Calculations on AgCu$_7$In$_8$S$_{16}$ (space group I-4) with r2SCANh yield a theoretical VBM–CBM gap of 1.09 eV.